When the Al(001)/Hf-ended orthorhombic perovskite-type SrHfO3(101) interface is calculated with r2SCAN+rVV10 with HSE06 band edges, the electron barrier is 1.69 eV.

When a film of B20 PdGa(100) on cubic Sc3InN(100) is calculated with r2SCAN+rVV10, the work of separation is 2.55 J/m², the shortest distance across is 2.26 Å and the contact potential is 1.23 eV.

When the MgTe/Cd0.5Zn0.5Te interface grown on CdTe(001) is calculated with HSE06+SOC, the electron barrier from the first layer into the second is -0.807 eV, the hole barrier from the first layer into the second is -0.790 eV, the computed first layer's gap is 2.935 eV and the computed second layer's gap is 1.338 eV.

When a film of HfO2(010) (Pbca) on fcc Cu(100) is calculated with r2SCAN+rVV10 (remark: this method missed its lab check), the static permittivity of the film along the normal is 22.6.

When the interface between CoSi3 and amorphous ZrO2 is calculated with r²SCAN (remark: a learned potential made the glass), the work function of the parted electrode is 4.724 eV and the unrelaxed work of separation is 1.769 J/m².

When CuTe on ZnO(10-10) is calculated with r2SCAN with HSE06 band edges (remark: this method failed its lab check), the electron barrier is 0.46 eV and the hole barrier is 2.03 eV.

When a film of orthorhombic Hf3AlN(010) on cubic BaS(100) is calculated with r2SCAN+rVV10, the shortest distance across is 2.59 Å and the interface dipole is 2.18 eV.

We ran r2SCAN+rVV10 on a film of hexagonal Hf(0001) on tetragonal Ba2SnO4(001) and found that its shortest distance across is 2.03 Å and its interface dipole is 4.00 eV.